First-principles data

Er2 O1 S2 in P2$_{1}$/c, no. 14 by DFT-HSE06 (remark: 4f moments left out) => net magnetic moment μ 0.00 μ_B/atom